Simulation summary

Calculations on cadmium selenide in No. 160 (-3% uniaxial strain along [1-100], other dimensions held) with DFT-r2SCAN yield a lowest optical phonon at the zone centre (negative if imaginary) of 22.14 cm⁻¹.